Simulation summary

Within DFT (LDA), trigonal TiSiC2 [P3m1] (remark: doubtful) is found to have a static relative permittivity of 19.8. monoclinic VTaS5 [Pm] (6 GPa) was studied in DFT-PBEsol, where its electronic density of states near the Fermi level (within about 0.2 eV) equals 0.416 states/eV per atom and its largest local magnetic moment (spin contribution) equals 0.000 μ_B.